Simulation summary

We ran r2SCAN+rVV10 on iron gallium sulfide (Fe$_2$Ga$_2$S$_5$) (P$\bar{3}$m1, #164) and found that its density is 4.02 g/cm³, its energy above competing phases is 51 meV/atom and its cohesive energy is 4.13 eV/atom.
When LiPtIn4 (I4/mcm) is calculated with r2SCAN+rVV10, the density is 8.81 g/cm³, the energy above competing phases is 16 meV/atom, the cohesive energy is 3.46 eV/atom and the states at Fermi level is 0.34 per eV per atom.
We ran r²SCAN on calcium vanadium nitride (Ca$_7$V$_3$N$_9$) (P2$_1$/m, #11) and found that its density is 3.46 g/cm³, its energy above competing phases is 28 meV/atom and its cohesive energy is 5.10 eV/atom.
We ran r²SCAN on C40 WAl$_2$ and found that its density is 8.67 g/cm³, its energy above competing phases is 162 meV/atom, its cohesive energy is 5.07 eV/atom and its states at Fermi level is 0.73 per eV per atom.
When hafnium niobium silicide (Hf$_2$NbSi$_2$) (P4/mbm, #127) is calculated with r²SCAN, the density is 9.75 g/cm³, the energy above competing phases is -30 meV/atom, the cohesive energy is 6.56 eV/atom and the states at Fermi level is 0.34 per eV per atom.
When Ca6Pt2N (C2/m) is calculated with r²SCAN, the density is 4.67 g/cm³, the energy above competing phases is 81 meV/atom, the cohesive energy is 3.95 eV/atom and the states at Fermi level is 0.49 per eV per atom.
When Ca$_2$Pt$_4$Al$_3$ intermetallic (Cmce, #64) is calculated with r²SCAN, the density is 9.78 g/cm³, the energy above competing phases is 9 meV/atom, the cohesive energy is 5.29 eV/atom and the states at Fermi level is 0.34 per eV per atom.
When LaNiCd (Cmcm) is calculated with r²SCAN, the density is 7.63 g/cm³, the energy above competing phases is 19 meV/atom, the cohesive energy is 3.55 eV/atom and the states at Fermi level is 0.63 per eV per atom.
We ran r²SCAN on strontium lanthanum copper selenide (SrLaCuSe$_3$) (Pnma, #62) and found that its density is 5.76 g/cm³, its energy above competing phases is 12 meV/atom and its cohesive energy is 4.69 eV/atom.
When samarium telluride (Sm$_2$Te$_3$) (Pnma, #62) is calculated with r²SCAN, the density is 7.10 g/cm³ and the energy above competing phases is -59 meV/atom. When it is measured, the density is 7.31 g/cm³ (orthorhombic).
When Y$_2$CdS$_4$ thiospinel is calculated with r²SCAN, the density is 3.91 g/cm³, the energy above competing phases is -3 meV/atom and the cohesive energy is 4.97 eV/atom. When it is measured, the density is 3.94 g/cm³ (spinel, calculated from X-ray cell).
When gold tin selenide (AuSn$_5$Se$_4$) (I4/mmm, #139) is calculated with r2SCAN+rVV10, the density is 7.17 g/cm³, the energy above competing phases is 57 meV/atom, the cohesive energy is 3.55 eV/atom and the states at Fermi level is 0.21 per eV per atom.
We ran r²SCAN on Y$_2$Au$_3$Cd$_3$ intermetallic (R3m, #160) and found that its density is 10.82 g/cm³, its energy above competing phases is 18 meV/atom, its cohesive energy is 3.33 eV/atom and its states at Fermi level is 0.50 per eV per atom.
When HfGeO4 (I41/a) is calculated with r2SCAN+rVV10, the density is 8.50 g/cm³, the energy above competing phases is -21 meV/atom and the cohesive energy is 6.59 eV/atom.
When scandium zirconium nitride (Sc$_8$ZrN$_6$) (R$\bar{3}$, #148) is calculated with LDA, the density is 4.38 g/cm³, the energy above competing phases is 4 meV/atom and the states at Fermi level is 0.32 per eV per atom.
When chromium telluride (CrTe$_3$) (P2$_1$/c, #14) is calculated with r2SCAN+rVV10, the density is 6.18 g/cm³, the energy above competing phases is 2 meV/atom and the cohesive energy is 3.10 eV/atom.